formula	system	theory	remark	total cross section for ionization by electron impact at 70 eV [Å²]	total cross section for ionization by electron impact at 100 eV [Å²]	total cross section for ionization by electron impact at 200 eV [Å²]	total cross section for ionization by electron impact at 500 eV [Å²]	total cross section for ionization by electron impact at 1000 eV [Å²]
gaseous SeCl(NCO)	name: chloro(isocyanato)selenium	binary-encounter-Bethe (BEB) theory on Hartree-Fock orbitals with an ωB97M-V threshold	not checked against measurements	10.4	10.3	8.26	4.90	2.98
gaseous CH2=C=O	name: ketene	binary-encounter-Bethe (BEB) theory on Hartree-Fock orbitals with an ωB97M-V threshold	not checked against measurements	5.14	5.17	4.29	2.61	1.61
gaseous TaO(NH2)3	name: triamidooxotantalum	binary-encounter-Bethe (BEB) theory on Hartree-Fock orbitals with an ωB97M-V threshold	not checked against measurements; Hartree-Fock's electronic state may differ from DFT's	12.9	12.8	10.6	6.41	3.94
gaseous SiCl2(OiPr)	name: dichloro(isopropoxo)silicon	binary-encounter-Bethe (BEB) theory on Hartree-Fock orbitals with an ωB97M-V threshold	not checked against measurements	17.5	17.1	13.6	7.96	4.82
gaseous RuI(CO)3	name: tricarbonyliodoruthenium	binary-encounter-Bethe (BEB) theory on Hartree-Fock orbitals with an ωB97M-V threshold	not checked against measurements; Hartree-Fock's electronic state may differ from DFT's	17.5	17.2	13.9	8.40	5.16
gaseous IrCl(CO)3	name: tricarbonylchloroiridium	binary-encounter-Bethe (BEB) theory on Hartree-Fock orbitals with an ωB97M-V threshold	not checked against measurements; Hartree-Fock's electronic state may differ from DFT's	15.6	15.7	13.1	8.04	4.97
gaseous InMe(OMe)2	name: dimethoxo(methyl)indium	binary-encounter-Bethe (BEB) theory on Hartree-Fock orbitals with an ωB97M-V threshold	not checked against measurements	15.3	15.3	12.8	7.84	4.85
gaseous Pt(CO)3(NH3)	name: amminetricarbonylplatinum	binary-encounter-Bethe (BEB) theory on Hartree-Fock orbitals with an ωB97M-V threshold	not checked against measurements; Hartree-Fock's electronic state may differ from DFT's	16.9	17.0	14.3	8.79	5.44